Calculated properties

When the etch step (*Ge)(*Si)(*SiCl)SiCl + HCl(g) → (*Ge)(*SiCl)SiCl2 + *SiH (HCl breaking the Si-Si back bond; Ge in place of one of the site's Si neighbours) on (2×1)-reconstructed Si(100) surface with each dimer atom capped by a single Cl (simulation cell of 1.18 nm²) is calculated with r2SCAN+rVV10 (remark: this method missed its lab check on barriers; a higher saddle may lie on the way), the activation barrier (from the adsorbed state) is 1.68 eV, the transition-state energy (relative to the separated reactants) is 1.51 eV, the reverse barrier is 1.42 eV and the overall barrier (largest rise from any state to a later one) is 1.68 eV.

When methanesulfonic acid adsorbed on bare Cu(111) (0.88 nm² cell) is calculated with r2SCAN+rVV10, the shortest distance from the molecule's O to the surface's Cu is 2.15 Å and the net Bader charge of the adsorbed molecule is -0.08 e.

When an extra Cu atom in borophosphosilicate glass with 3 B and 2 P per 14 Si (q = 0, mean over supercells) is calculated with r2SCAN (remark: the glass is a bond-switching model), the Bader charge of Cu (at the transition state of migration) is 0.36 e, the net spin moment (at the transition state of migration) is 1 μB, the distance from Cu to its nearest atom (at the transition state of migration) is 2.26 Å and the strain energy of the glass (at the transition state of migration) is 0.45 eV.

We ran LC-ωPBE-D3(BJ)/SMD//B3LYP-D4 on the oxidative attack of aqueous HO2⁻ on the Si–Sn bond of the SiH3–SnH3 cluster model of SiGeSn (3 additional explicit water molecules, 1 M etchant, stepwise oxidation) (remark: this method missed its lab check; the change with temperature is unreliable) and found that its log10 of the Eyring rate per bond in s⁻¹ (80 °C, 1 mol/L of etchant) is 1.8.

We ran vdW-DF2 on TaCl5 on clean Co(0001) (non-dissociative adsorption, θ = 1.19 nm⁻²) (remark: the same calculation in r2SCAN+rVV10 missed its lab check) and found that its adsorption energy (negative if bound) is -1.18 eV.

We ran RPBE//r2SCAN+rVV10 on the etch step *Hf + *OH + HF(g) + HF(g) → *Hf-F + HF(g) + H2O(g) (HF turning OH into H2O, with a second HF as the proton's relay) on hydroxylated monoclinic HfO2(-111), with 2.3 terminal OH, 2.3 bridging OH and 2.3 H2O per nm² (1.31 nm² cell) (remark: not checked against measurements; the product is barely a minimum) and found that its reaction energy (from the separated reactants to the adsorbed products, before desorption) is -1.49 eV.

We ran DD-PBE0 on HSE06 geometries on substitutional Cu on the Zn site (Cu_Zn) in zincite (zinc monoxide) (Q = +1, S = 1, ~C1) and found that its net spin on all the Cu atoms is 0.99 electrons, its net spin on all the O atoms is 0.96 electrons and its net spin on all the Zn atoms is 0.04 electrons.

We ran r2SCAN on HSE06 geometries on the Mg–H complex (Mg_Si–H_i) in 4H-carborundum (P6_3mc, hexagonal) (4H polytype, charge +1, spin 1, on the quasi-cubic site of Si, about Cs symmetry, nucleus: Si with 4 C at 1.87 to 1.89 Å, 1.87 Å from the atom with the most spin, mean of 2 alike) (remark: the isotropic part lacks core polarization) and found that its isotropic ²⁹Si hyperfine coupling a is 10.6 MHz and its axial ²⁹Si hyperfine coupling b (A∥ = a + 2b) is -0.69 MHz.